{"formula": "Y2CuGe2O8", "sg": "#8", "xc": "r2SCAN", "elastic constant C46 [GPa]": -31.9}
{"formula": "Sc2Ir3Ge", "sg": "R-3m", "xc": "r2SCAN", "width of the energy range where the principal components of Re ε differ in sign [eV]": 0.00, "average interband ε₂ between 800 and 2500 nm": 47}
{"formula": "Sr3BiN", "sg": "#194", "xc": "r2SCAN+rVV10", "shear modulus μ [GPa]": 18.0, "Young's modulus of elasticity [GPa]": 46.0, "Poisson ratio": 0.28, "density [g/cc]": 5.55, "modulus of hydrostatic compression [GPa]": 34.3, "elastic anisotropy index Aᵁ": 3.9}
{"formula": "Eu2CdAs2", "sg": "Cmc21", "xc": "r2SCAN+rVV10", "ρλ along the worst axis [×10⁻¹⁶ Ω m²]": 815, "spin polarisation of the current [%]": 100}
{"formula": "Pb3CdI2Cl6", "sg": "#12", "xc": "r2SCAN+rVV10", "mean net atomic charge of Pb from Bader analysis [e]": 1.23, "mean net atomic charge of Cd from Bader analysis [e]": 1.24, "mean net atomic charge of I from Bader analysis [e]": -0.47, "mean net atomic charge of Cl from Bader analysis [e]": -0.66}
{"formula": "MnPt3", "sg": "#139", "xc": "r2SCAN", "magnitude of ms(Mn) with SOC [μ_B]": 4.07}
{"formula": "Ba2GaTe", "sg": "Cmcm", "xc": "r2SCAN+rVV10", "intraband plasma frequency [eV]": 0.37, "Fermi-surface rms average of vF [×10⁵ m/s]": 1.91, "product of resistivity and mean free path [×10⁻¹⁶ Ω m²]": 834, "minimum plasma frequency [eV]": 0.11, "Drude plasma energy (maximum over directions) [eV]": 0.50, "product of resistivity and electron mean free path along the most favourable axis [×10⁻¹⁶ Ω m²]": 526}
{"formula": "Sc2MgNi3", "sg": "#123", "xc": "r2SCAN", "density of states at the Fermi level [per eV per atom]": 0.58}